DFT results

We ran DFT (LDA) on Y3TiO (Pm-3m) (on the lattice of Y3ZrO) and found that its DOS near EF (about ±0.2 eV) is 1.515 states/eV per atom, its spin polarization ratio near the Fermi energy is 4.50 % and its largest single-site spin moment (m_max) is 0.358 μ_B.
When ScAgTeS (No. 24) is calculated with DFT (LDA), the effective mass of electrons is 0.65 m0.
When C₄H₁₂Cl₂CoN₂₀ (No. 104) is calculated with DFT-PBEsol, the largest single-site spin moment (m_max) is 0.832 μ_B.
When Cu₄Si (No. 87) (under uniaxial strain of +0.5% in the [110] direction) is calculated with r2SCAN+D3(BJ)-ATM, the average volume per atom is 11.5 Å³/atom.